Computed values

Formula; Symmetry; Case; Method; Remark; Result
rhombohedral GaNi₃Zn₃; R-3m, #166; -; DFT (LDA); -; density of states within about 0.4 eV of the Fermi level 0.444 states/eV per atom
tetragonal Al₄Co₂NiRu; P4/mmm, #123; Pd dopant on a Ru site, 1/4 substitution; DFT-PBEsol; -; density of states within about 0.4 eV of the Fermi level 0.447 states/eV per atom
tetragonal NPtScTi₂; I4/mcm, #140; neutral Pt-site vacancy, supercell of 30 atoms; optB88-vdW; -; density of states within about 0.4 eV of the Fermi level 0.674 states/eV per atom
cubic IrMoTiZr; F-43m, #216; -; DFT-HSE06; -; density of states within about 0.4 eV of the Fermi level 0.593 states/eV per atom
D022 niobium trialuminide; I4/mmm, #139; -; SCAN+rVV10; -; density of states within about 0.4 eV of the Fermi level 0.155 states/eV per atom
hexagonal Co₃Ru₇; P-6m2, #187; -; DFT (LDA); -; "density of states within about 0.4 eV of the Fermi level 1.098 states/eV per atom; spin polarisation near the Fermi level -3.73 %; largest spin moment on one atom 1.032 μB"
hexagonal AuInZr; P6₃mc, #186; -; r2SCAN+SOC; -; density of states within about 0.4 eV of the Fermi level 0.299 states/eV per atom
ZrPt6Ag; P4/mmm; Zn substituting for Pt (next to 4 Ag and 8 Pt), 8.33% Zn; DFT-r2SCAN; -; density of states within about 0.4 eV of the Fermi level 0.604 states/eV per atom
orthorhombic FeMn₃P₂; Pmc2₁, #26; neutral Mn-site vacancy (15-fold site), supercell of 24 atoms; DFT-PBEsol; -; "density of states within about 0.4 eV of the Fermi level 0.853 states/eV per atom; spin polarisation near the Fermi level -3.17 %; net spin moment of the cell 2.763 μB; largest spin moment on one atom 2.448 μB"
trigonal SeTe₇TiZr₃; P3m1, #156; neutral Ti-on-Te antisite defect (site 6 of 7), supercell of 36 atoms; r2SCAN+D3(BJ)-ATM; -; density of states within about 0.4 eV of the Fermi level 0.580 states/eV per atom
tetragonal Ge₅TeY₈; I-4, #82; Sb dopant on a Ge site (site 1 of 2), 1/10 substitution; DFT-r2SCAN; -; density of states within about 0.4 eV of the Fermi level 0.706 states/eV per atom
cubic LaPt₄Zn; F-43m, #216; Ag dopant on a Pt site, 1/16 substitution; TM; -; density of states within about 0.4 eV of the Fermi level 0.401 states/eV per atom
triclinic AsIn₇N₆; P1, #1; S dopant on a N site (site 3 of 6), 1/12 substitution; DFT-HSE06; -; density of states within about 0.4 eV of the Fermi level 0.062 states/eV per atom
Chevrel-phase Mo₆Se₈Y; -; Br dopant on a Se site (next to 3 Mo and 1 Y), 1/16 substitution; r2SCAN+SOC; -; density of states within about 0.4 eV of the Fermi level 0.274 states/eV per atom
RuO2; Pa-3; -; vdW-DF-cx; -; density of states within about 0.4 eV of the Fermi level 0.555 states/eV per atom
orthorhombic AuRh₂Y₅; Fmmm, #69; In dopant on an Au site, 1/4 substitution; DFT (LDA); -; density of states within about 0.4 eV of the Fermi level 0.926 states/eV per atom
cubic BaCoO₆PbU; F-43m, #216; -; PBEsol+U; doubtful; "density of states within about 0.4 eV of the Fermi level 0.370 states/eV per atom; spin polarisation near the Fermi level -99.59 %"
tetragonal IrLaPSi; P4/nmm, #129; -; DFT (LDA); -; density of states within about 0.4 eV of the Fermi level 0.354 states/eV per atom
hexagonal Au₂CaPd₃; P6/mmm, #191; Sr dopant on a Ca site, 1/6 substitution; r2SCAN+SOC; -; density of states within about 0.4 eV of the Fermi level 0.532 states/eV per atom
orthorhombic CNNbZr; Pmm2, #25; -; DFT-PBEsol; -; density of states within about 0.4 eV of the Fermi level 0.331 states/eV per atom
cubic Cu₃O₄Sr; Pm-3n, #223; neutral Cu-site vacancy, supercell of 32 atoms; DFT-PBEsol; -; density of states within about 0.4 eV of the Fermi level 0.397 states/eV per atom
rhombohedral As₂Ga₂In₅Sb₅; R3m, #160; -; r2SCAN+SOC; -; density of states within about 0.4 eV of the Fermi level 0.038 states/eV per atom
tetragonal AsPt₈Sc₂; P4/mmm, #123; -; HSEsol; -; density of states within about 0.4 eV of the Fermi level 0.305 states/eV per atom
trigonal BaIrO₆Rh; P312, #149; neutral Rh self-interstitial, supercell of 27 atoms; DFT-r2SCAN; doubtful: the average over energy may be far from the value at the Fermi level itself, and can even change the other way; density of states within about 0.4 eV of the Fermi level 0.535 states/eV per atom